DFT results

short-circuited metal-insulator-metal stack of hexagonal wurtzite GaN(0001) with NbO2-terminated SrNbO3(001) on both sides, d = 8 cation planes, cubic perovskite SrNbO3 strained onto the film lattice, single-domain state / r²SCAN+rVV10 (remark: not checked against measurements) / average out-of-plane polar displacement of cations relative to anions in the bulk 0.64 Å
metal-ferroelectric-metal stack of (001)-oriented Pca2_1 Hf0.5Zr0.5O2 and Si-terminated CoSi2(001) at zero bias, 8 cation planes thick, ordered alloy, fluorite-type CoSi2 strained to fit the film, abrupt single-domain model, polarization counted from cubic fluorite, with 1/2 O added and 1/2 H added for each outermost cation at its top interface, polarized toward the top interface / r²SCAN+rVV10 (remark: not checked against measurements) / average out-of-plane polar displacement of cations relative to anions in the bulk 0.29 Å
short-circuited Ru(0001)/Hf0.5Zr0.5O2(111)/Ru(0001) capacitor with a polar Pca2_1 film, 6 cation planes thick, ordered alloy, hcp Ru strained to fit the film, abrupt single-domain model, polarization counted from cubic fluorite, with Sr in place of all the outermost cations and 1 O removed for each outermost cation at its top interface, polarized away from the top interface, polarity named as it started / r²SCAN+rVV10 (remark: not checked against measurements) / average out-of-plane polar displacement of cations relative to anions in the bulk 0.17 Å
a shorted capacitor of polar (Pca21) Hf0.5Zr0.5O2 (111) between Pt(111) electrodes, 6 cation planes thick, ordered alloy, fcc Pt strained to fit the film, abrupt single-domain model, polarization counted from cubic fluorite, with Al in place of all the outermost cations and 1/2 O removed for each outermost cation at its top interface, polarized toward the top interface / r²SCAN+rVV10 (remark: not checked against measurements) / average out-of-plane polar displacement of cations relative to anions in the bulk 0.17 Å